Calculated properties

[DFT-r2SCAN] Hf2TaS5Te (space group P3m1), neutral hafnium-on-tantalum antisite defect, supercell of 36 atoms (remark: doubtful): DOS near E_F (about ±0.4 eV) = 0.304 states/eV per atom
[PET-OMat-S (machine-learned potential)] TiAu2Sn (space group P4/mmm), neutral gold monovacancy, 32 atoms per supercell, pure elements as reference: E_f = 0.67 eV